When rubidium iridium bismuth oxide (RbIrBiO6) in P312 is calculated with OFR2, the average DOS within approximately ±0.2 eV of the Fermi level is 0.608 states/eV per atom, the near-EF spin polarization is 52.67 % and the largest local spin magnetic moment μ_spin is 0.560 μ_B.
We ran r²SCAN+rVV10 on CoPt5Zn4 in P4/mmm (-0.5% biaxial strain in the (001) plane) and found that its average DOS within approximately ±0.2 eV of the Fermi level is 0.323 states/eV per atom, its near-EF spin polarization is -27.64 % and its largest local spin magnetic moment μ_spin is 2.238 μ_B.
We ran r²SCAN+SOC on MoN in P63/mmc (+1.5% shear strain between [0001] and [11-20]) and found that its average DOS within approximately ±0.2 eV of the Fermi level is 0.361 states/eV per atom, its strain energy per atom is 1.621 meV per atom and its shear stress τ is 3.485 GPa.
We ran DFT (LDA) on calcium platinum zinc silicide (CaPt2ZnSi) in P4/nmm and found that its average DOS within approximately ±0.2 eV of the Fermi level is 0.453 states/eV per atom.
We ran DFT-r2SCAN on titanium tantalum niobium nitride (TiTaNbN3) in P3m1 (pressure: 9 GPa) and found that its average DOS within approximately ±0.2 eV of the Fermi level is 0.413 states/eV per atom.
When C1 N4 Ta5 in R-3m (pressure: 4.5 GPa) is calculated with DFT-PBEsol, the average DOS within approximately ±0.2 eV of the Fermi level is 0.369 states/eV per atom.
We ran DFT-PBEsol on tungsten tin carbide (WSn4C5) in P3m1 and found that its average DOS within approximately ±0.2 eV of the Fermi level is 0.231 states/eV per atom.
We ran SCAN on intermetallic NbRu2Zn in Fm-3m and found that its average DOS within approximately ±0.2 eV of the Fermi level is 0.810 states/eV per atom and its mean magnitude of the group velocity on the Fermi surface is 3.745 10⁵ m/s.